{"compound": "Al3RhRu3Mo", "space_group": "Amm2", "method": "r2SCAN", "remark": "doubtful", "ρ(300 K) [μΩ-cm]": 27.5}
{"compound": "Ta2Nb", "space_group": "Fd-3m", "system": "constrained to the ZrTa2 lattice", "method": "PBEsol", "ρ(300 K) [μΩ-cm]": 86.2}
{"compound": "TiTaC2", "space_group": "P4/mmm", "method": "PBEsol", "ρ(300 K) [μΩ-cm]": 13.3}
{"compound": "GaCuSr2", "space_group": "R3m", "method": "PBEsol", "ρ(300 K) [μΩ-cm]": 46.6}
{"compound": "Sn2SrGe2", "space_group": "P-3m1", "method": "PBEsol", "ρ(300 K) [μΩ-cm]": 30.8}
{"compound": "NbAu3", "space_group": "P63/mmc", "system": "on the lattice of NbPd3", "method": "r2SCAN", "ρ(300 K) [μΩ-cm]": 115.4}
{"compound": "AgTi3N2", "space_group": "P6_3/mmc", "method": "PBEsol", "ρ(300 K) [μΩ-cm]": 38.7}
{"compound": "Sn2Ag3Au3", "space_group": "P-6m2", "method": "PBEsol", "ρ(300 K) [μΩ-cm]": 16.9}